Q: What does DFT (LDA) give for Au₆Ca₂LiMg₃ in Cmmm (remark: doubtful: it includes the strain energy of another functional's geometry)?
A: The energy of mixing from CaMgAu2 and LiMgAu2 in the P4/mmm structure is 23.74 meV/atom.